With r²SCAN, we obtain for the praseodymium manganese silicide PrMn2Si2 (space group No. 139) a Pr 5d electron count per atom (filled states) of 2.4, a praseodymium 5d band centre (filled states only, Fermi level at zero) of -2.91 eV, a Mn 3d electron count per atom (filled states) of 5.6, a manganese 3d band centre (filled states only, Fermi level at zero) of -3.20 eV, a Si 3p electron count per atom (filled states) of 3.2 and a silicon 3p band centre (filled states only, Fermi level at zero) of -3.29 eV.
Calculations on YInSn intermetallic (space group No. 63) with r²SCAN yield a Sn 5s electron count per atom (filled states) of 1.4, a tin 5s band centre (filled states only, Fermi level at zero) of -7.24 eV, a Sn 5p electron count per atom (filled states) of 2.7 and a tin 5p band centre (filled states only, Fermi level at zero) of -2.38 eV.
Calculations on the silver zinc cobalt fluoride Ag2ZnCoF6 (space group No. 14) with r2SCAN+U yield a F 2p electron count per atom (filled states) of 5.7 and a DOS-weighted average of E − E_VBM over occupied F 2p states of -4.00 eV.
With r²SCAN, we obtain for the tantalum niobium sulfide TaNb4S8 (space group No. 194) a Ta 5d electron count per atom (filled states) of 3.8, a Nb 4d electron count per atom (filled states) of 4.2, a S 3p electron count per atom (filled states) of 4.4 and a sulfur 3p band centre (filled states only, Fermi level at zero) of -4.20 eV.
Calculations on the palladium aluminum germanide Pd5Al2Ge (space group No. 55) with r²SCAN yield a Pd 4d electron count per atom (filled states) of 9.3, a palladium 4d band centre (filled states only, Fermi level at zero) of -3.71 eV, an Al 3p electron count per atom (filled states) of 2.0, an aluminum 3p band centre (filled states only, Fermi level at zero) of -4.16 eV, a Ge 4s electron count per atom (filled states) of 1.3 and a germanium 4s band centre (filled states only, Fermi level at zero) of -9.92 eV.
Calculations on La2Ir4InGa3 intermetallic (space group No. 115) with r²SCAN yield a Ga 4p electron count per atom (filled states) of 2.1 and a gallium 4p band centre (filled states only, Fermi level at zero) of -3.32 eV.
Calculations on Zr3C2As (space group No. 194) with r²SCAN yield a Zr 4d electron count per atom (filled states) of 2.8, a C 2p electron count per atom (filled states) of 3.3, a carbon 2p band centre (filled states only, Fermi level at zero) of -2.96 eV, an As 4s electron count per atom (filled states) of 1.5, an arsenic 4s band centre (filled states only, Fermi level at zero) of -11.00 eV and an As 4p electron count per atom (filled states) of 3.8.
Calculations on Na3Fe2SbO6 (space group No. 12) with r2SCAN+U yield a Fe 3d electron count per atom (filled states) of 6.2, a DOS-weighted average of E − E_VBM over occupied Fe 3d states of -3.36 eV, a Sb 5s electron count per atom (filled states) of 0.7, a DOS-weighted average of E − E_VBM over occupied Sb 5s states of -9.06 eV, a Sb 5p electron count per atom (filled states) of 1.1 and a DOS-weighted average of E − E_VBM over occupied Sb 5p states of -5.94 eV.
With r2SCAN+U, we obtain for Ti2VO2(PO4)2 (space group No. 14) a Ti 3d electron count per atom (filled states) of 1.9, a DOS-weighted average of E − E_VBM over occupied Ti 3d states of -5.77 eV, a V 3d electron count per atom (filled states) of 3.4, a DOS-weighted average of E − E_VBM over occupied V 3d states of -1.09 eV, a P 3p electron count per atom (filled states) of 1.0 and a DOS-weighted average of E − E_VBM over occupied P 3p states of -8.14 eV.
With r²SCAN, we obtain for Y3Au2In3 intermetallic (space group No. 189) an Y 4d electron count per atom (filled states) of 2.1, an yttrium 4d band centre (filled states only, Fermi level at zero) of -2.51 eV, an Au 5d electron count per atom (filled states) of 9.5, a gold 5d band centre (filled states only, Fermi level at zero) of -5.36 eV, an In 5s electron count per atom (filled states) of 1.2 and an indium 5s band centre (filled states only, Fermi level at zero) of -5.70 eV.
With r2SCAN+U, we obtain for Ba3U2O7 (space group C2) a Ba 5p electron count per atom (filled states) of 5.9, a DOS-weighted average of E − E_VBM over occupied Ba 5p states of -14.36 eV, a U 6d electron count per atom (filled states) of 1.5, a DOS-weighted average of E − E_VBM over occupied U 6d states of -5.51 eV, a U 5f electron count per atom (filled states) of 2.8 and a DOS-weighted average of E − E_VBM over occupied U 5f states of -1.71 eV.
With r²SCAN, we obtain for Ba3Ca7 intermetallic (space group No. 12) a Ba 5p electron count per atom (filled states) of 6.0 and a barium 5p band centre (filled states only, Fermi level at zero) of -14.40 eV.
With r²SCAN, we obtain for Sc6Zn2In (space group Immm) an In 5p electron count per atom (filled states) of 3.1 and an indium 5p band centre (filled states only, Fermi level at zero) of -1.97 eV.
With r2SCAN+rVV10, we obtain for C7H9AuCl2N (space group No. 12) a N 2p electron count per atom (filled states) of 3.6, a DOS-weighted average of E − E_VBM over occupied N 2p states of -5.21 eV, a H 1s electron count per atom (filled states) of 0.7, a DOS-weighted average of E − E_VBM over occupied H 1s states of -4.94 eV, an Au 5d electron count per atom (filled states) of 9.3 and a DOS-weighted average of E − E_VBM over occupied Au 5d states of -2.93 eV.
With r2SCAN+rVV10, we obtain for Ba3AsP2 (space group P-62m) a Ba 5p electron count per atom (filled states) of 6.0, a DOS-weighted average of E − E_VBM over occupied Ba 5p states of -13.17 eV, an As 4s electron count per atom (filled states) of 1.8, a DOS-weighted average of E − E_VBM over occupied As 4s states of -9.65 eV, an As 4p electron count per atom (filled states) of 4.5 and a DOS-weighted average of E − E_VBM over occupied As 4p states of -1.66 eV.
With r2SCAN+rVV10, we obtain for NbSe2 (space group P63/mmc) a Nb 4d electron count per atom (filled states) of 4.1, a Se 4p electron count per atom (filled states) of 4.3 and a selenium 4p band centre (filled states only, Fermi level at zero) of -3.24 eV.
With r2SCAN+U+rVV10, we obtain for the rubidium cobalt rhodium chloride RbCo2RhCl8 (space group No. 148) a Rb 4p electron count per atom (filled states) of 6.0, a DOS-weighted average of E − E_VBM over occupied Rb 4p states of -9.13 eV, a Co 3d electron count per atom (filled states) of 7.2, a DOS-weighted average of E − E_VBM over occupied Co 3d states of -3.25 eV, a Rh 4d electron count per atom (filled states) of 7.6 and a DOS-weighted average of E − E_VBM over occupied Rh 4d states of -2.16 eV.
Calculations on Cs3BSe3O12 (space group No. 14) with r²SCAN yield an O 2p electron count per atom (filled states) of 4.9 and a DOS-weighted average of E − E_VBM over occupied O 2p states of -2.34 eV.
Calculations on Y2ZnGa3 (space group Pmm2) with r²SCAN yield a Ga 4p electron count per atom (filled states) of 2.5 and a gallium 4p band centre (filled states only, Fermi level at zero) of -2.72 eV.
With r²SCAN, we obtain for Ag2In3Sn4 intermetallic (space group No. 12) a Sn 5s electron count per atom (filled states) of 1.5, a tin 5s band centre (filled states only, Fermi level at zero) of -6.89 eV, a Sn 5p electron count per atom (filled states) of 2.6 and a tin 5p band centre (filled states only, Fermi level at zero) of -2.92 eV.
Calculations on BaLaPd2Ga2 intermetallic (space group No. 164) with r²SCAN yield a Pd 4d electron count per atom (filled states) of 9.3, a palladium 4d band centre (filled states only, Fermi level at zero) of -3.21 eV, a Ga 4s electron count per atom (filled states) of 1.4, a gallium 4s band centre (filled states only, Fermi level at zero) of -6.24 eV, a Ga 4p electron count per atom (filled states) of 2.2 and a gallium 4p band centre (filled states only, Fermi level at zero) of -2.00 eV.
Calculations on the iron cobalt rhodium silicide Fe4CoRhSi2 (space group No. 115) with r²SCAN yield a Si 3p electron count per atom (filled states) of 3.1 and a silicon 3p band centre (filled states only, Fermi level at zero) of -4.81 eV.
With r²SCAN, we obtain for La2NiRh intermetallic (space group No. 225) a La 5d electron count per atom (filled states) of 2.2, a lanthanum 5d band centre (filled states only, Fermi level at zero) of -2.39 eV, a La 4f electron count per atom (filled states) of 0.2, a lanthanum 4f band centre (filled states only, Fermi level at zero) of -1.81 eV, a Ni 3d electron count per atom (filled states) of 8.9 and a nickel 3d band centre (filled states only, Fermi level at zero) of -1.57 eV.
Calculations on the calcium palladium nitride Ca4Pd2N (space group No. 139) with r²SCAN yield a Pd 4d electron count per atom (filled states) of 9.8, a palladium 4d band centre (filled states only, Fermi level at zero) of -2.59 eV, a N 2p electron count per atom (filled states) of 4.9 and a nitrogen 2p band centre (filled states only, Fermi level at zero) of -2.11 eV.
With r2SCAN+rVV10, we obtain for C10H4N2S2 (space group No. 2) a S 3p electron count per atom (filled states) of 3.7 and a DOS-weighted average of E − E_VBM over occupied S 3p states of -4.11 eV.
Calculations on Cr2SeSCl2 (space group No. 25) with r2SCAN+rVV10 yield a Cr 3d electron count per atom (filled states) of 4.6, a DOS-weighted average of E − E_VBM over occupied Cr 3d states of -2.10 eV, a Se 4p electron count per atom (filled states) of 4.5, a DOS-weighted average of E − E_VBM over occupied Se 4p states of -2.69 eV, a S 3p electron count per atom (filled states) of 4.6 and a DOS-weighted average of E − E_VBM over occupied S 3p states of -2.83 eV.
With r²SCAN, we obtain for the palladium gallium germanide Pd8Ga2Ge (space group No. 71) a Pd 4d electron count per atom (filled states) of 9.3, a palladium 4d band centre (filled states only, Fermi level at zero) of -2.83 eV, a Ga 4s electron count per atom (filled states) of 1.2, a gallium 4s band centre (filled states only, Fermi level at zero) of -7.05 eV, a Ga 4p electron count per atom (filled states) of 2.1 and a gallium 4p band centre (filled states only, Fermi level at zero) of -3.63 eV.
With r2SCAN+rVV10, we obtain for the silver zinc bromide AgZnBr3 (space group No. 12) an Ag 4d electron count per atom (filled states) of 9.9, a DOS-weighted average of E − E_VBM over occupied Ag 4d states of -2.33 eV, a Zn 3d electron count per atom (filled states) of 10, a DOS-weighted average of E − E_VBM over occupied Zn 3d states of -6.46 eV, a Br 4p electron count per atom (filled states) of 5.6 and a DOS-weighted average of E − E_VBM over occupied Br 4p states of -2.62 eV.
With r²SCAN, we obtain for the yttrium iron germanide Y3FeGe3 (space group No. 12) an Y 4d electron count per atom (filled states) of 2.1, an yttrium 4d band centre (filled states only, Fermi level at zero) of -2.08 eV, a Fe 3d electron count per atom (filled states) of 6.7, an iron 3d band centre (filled states only, Fermi level at zero) of -2.53 eV, a Ge 4s electron count per atom (filled states) of 1.4 and a germanium 4s band centre (filled states only, Fermi level at zero) of -8.73 eV.
Calculations on Cs2SbBr6Cl (space group Fm-3m) with r2SCAN+rVV10 yield a Cs 5p electron count per atom (filled states) of 6.0, a DOS-weighted average of E − E_VBM over occupied Cs 5p states of -7.67 eV, a Sb 5s electron count per atom (filled states) of 1.5, a DOS-weighted average of E − E_VBM over occupied Sb 5s states of -9.88 eV, a Sb 5p electron count per atom (filled states) of 2.4 and a Br 4p electron count per atom (filled states) of 5.4.
Calculations on RhPd3Sn4 intermetallic (space group No. 6) with r²SCAN yield a Sn 5p electron count per atom (filled states) of 2.5 and a tin 5p band centre (filled states only, Fermi level at zero) of -3.38 eV.
Calculations on Mg4HfZn5 (space group P4/mmm) with r²SCAN yield a Hf 5d electron count per atom (filled states) of 3.8, a hafnium 5d band centre (filled states only, Fermi level at zero) of -1.97 eV, a Zn 3d electron count per atom (filled states) of 10 and a zinc 3d band centre (filled states only, Fermi level at zero) of -7.67 eV.